We ran r²SCAN on an O atom (bonded to 1 Ga and 3 Zn; 3.29 Å from the defect) at an O vacancy (charge 0; the missing O was bonded to 1 Ga and 3 Zn; nearest metals Zn at 1.4 Å, Ga at 1.7 Å, Zn at 2.5 Å, Zn at 2.7 Å and Zn at 2.8 Å) in amorphous Ga-Zn oxide (Ga:Zn = 1:2) (remark: not checked against measurements; a learned potential made the glass; with the core hole its sign may differ) and found that its initial-state contribution to the O 1s binding energy shift from the average over O atoms in the defect-free film is 0.45 eV and its initial-state O 1s core-level binding energy shift relative to the same atom in the defect-free structure is -0.04 eV.
We ran r²SCAN on an O atom (bonded to 1 In, 1 Ga and 2 Zn; 3.15 Å from the defect) at an O vacancy (charge +2; the missing O was bonded to 3 In and 1 Zn; nearest metals In at 2.2 Å, Zn at 2.4 Å, In at 2.4 Å, In at 2.5 Å and Zn at 2.8 Å) in amorphous In-Ga-Zn oxide (In:Ga:Zn = 2:1:3) (remark: not checked against measurements; a learned potential made the glass; without the cell's charged background, about 0.2 eV higher per unit of positive charge; with the core hole its sign may differ) and found that its initial-state contribution to the O 1s binding energy shift from the average over O atoms in the defect-free film is -0.09 eV and its initial-state O 1s core-level binding energy shift relative to the same atom in the defect-free structure is 0.17 eV.